First-principles data

* Cs2PbGeCl6 in Fm-3m: HSE06 (remark: doubtful: it includes the strain energy of another functional's geometry) mixing energy relative to CsGeCl3 and CsPbCl3 in the R3m structure 14.19 meV/atom